DFT results

DFT-r2SCAN run on AgAuCd2 in Fm-3m, 197Au Mössbauer spectrum finished: Au Mössbauer ΔE_Q = 0.00 mm/s
DFT-r2SCAN run on AuPdCaSr in No. 216, 197Au Mössbauer parameters finished: Au Mössbauer ΔE_Q = 0.00 mm/s
DFT-r2SCAN run on AuHf4S8 in F-43m, 197Au Mössbauer spectrum finished: Au Mössbauer ΔE_Q = 0.00 mm/s
DFT-r2SCAN run on Mg2AuZn in Fm-3m, 197Au Mössbauer spectrum finished: Au Mössbauer ΔE_Q = 0.00 mm/s
DFT-r2SCAN run on SnAuMgLa in No. 216, 197Au Mössbauer parameters finished: Au Mössbauer ΔE_Q = 0.00 mm/s
DFT-r2SCAN run on ZnAuZrMg in No. 216, 197Au Mössbauer parameters finished: Au Mössbauer ΔE_Q = 0.00 mm/s
r2SCAN+rVV10 run on AuFr2AsCl6 in No. 225, 197Au Mössbauer parameters finished: Au Mössbauer ΔE_Q = 0.00 mm/s
DFT-r2SCAN run on BaCa3Au in Pm-3m, 197Au Mössbauer spectrum finished: Au Mössbauer ΔE_Q = 0.00 mm/s
DFT-r2SCAN run on AuCa2As in No. 225, 197Au Mössbauer parameters finished: Au Mössbauer ΔE_Q = 0.00 mm/s
DFT-r2SCAN run on BiAuPtPd in No. 216, 197Au Mössbauer parameters finished: Au Mössbauer ΔE_Q = 0.00 mm/s
DFT-r2SCAN run on AuAg2Pd in No. 216, 197Au Mössbauer parameters finished: Au Mössbauer ΔE_Q = 0.00 mm/s
DFT-r2SCAN run on GaInAu in No. 216, 197Au Mössbauer parameters finished: Au Mössbauer ΔE_Q = 0.00 mm/s
DFT-r2SCAN run on AuCu4Mg in No. 216, 197Au Mössbauer parameters finished: Au Mössbauer ΔE_Q = 0.00 mm/s
DFT-r2SCAN run on Heusler InAu2Tm, 197Au Mössbauer parameters finished: Au Mössbauer ΔE_Q = 0.00 mm/s
DFT-r2SCAN run on MgPd2Au in Fm-3m, 197Au Mössbauer spectrum finished: Au Mössbauer ΔE_Q = 0.00 mm/s
DFT-r2SCAN run on AuRhMg2 in No. 225, 197Au Mössbauer parameters finished: Au Mössbauer ΔE_Q = 0.00 mm/s
DFT-r2SCAN run on Ti3AuC in Pm-3m, 197Au Mössbauer spectrum finished: Au Mössbauer ΔE_Q = 0.00 mm/s
DFT-r2SCAN run on ZnAuMgSc in No. 216, 197Au Mössbauer parameters finished: Au Mössbauer ΔE_Q = 0.00 mm/s
DFT-r2SCAN run on AuMn4S8 in No. 216, 197Au Mössbauer parameters finished: Au Mössbauer ΔE_Q = 0.00 mm/s
DFT-r2SCAN run on Au2CuPd in No. 225, 197Au Mössbauer parameters finished: Au Mössbauer ΔE_Q = 0.00 mm/s
DFT-r2SCAN run on AlZrAu2 in No. 225, 197Au Mössbauer parameters finished: Au Mössbauer ΔE_Q = 0.00 mm/s
DFT-r2SCAN run on TiAuIn in F-43m, 197Au Mössbauer spectrum finished: Au Mössbauer ΔE_Q = 0.00 mm/s
DFT-r2SCAN run on InAuPtMg in No. 216, 197Au Mössbauer parameters finished: Au Mössbauer ΔE_Q = 0.00 mm/s
DFT-r2SCAN run on AuLaCaGe in No. 216, 197Au Mössbauer parameters finished: Au Mössbauer ΔE_Q = 0.00 mm/s
DFT-r2SCAN run on ScMgRhAu in F-43m, 197Au Mössbauer spectrum finished: Au Mössbauer ΔE_Q = 0.00 mm/s
DFT-r2SCAN run on AuPt4Se8 in No. 216, 197Au Mössbauer parameters finished: Au Mössbauer ΔE_Q = 0.00 mm/s
DFT-r2SCAN run on Y3AuN in Pm-3m, 197Au Mössbauer spectrum finished: Au Mössbauer ΔE_Q = 0.00 mm/s
DFT-r2SCAN run on Zn6AuPtBa2 in No. 225, 197Au Mössbauer parameters finished: Au Mössbauer ΔE_Q = 0.00 mm/s
DFT-r2SCAN run on InAuScY in No. 216, 197Au Mössbauer parameters finished: Au Mössbauer ΔE_Q = 0.00 mm/s
DFT-r2SCAN run on Au2CaSb in No. 225, 197Au Mössbauer parameters finished: Au Mössbauer ΔE_Q = 0.00 mm/s
DFT-r2SCAN run on ZnAuRhSc in No. 216, 197Au Mössbauer parameters finished: Au Mössbauer ΔE_Q = 0.00 mm/s
DFT-r2SCAN run on AuHf3C in No. 221, 197Au Mössbauer parameters finished: Au Mössbauer ΔE_Q = 0.00 mm/s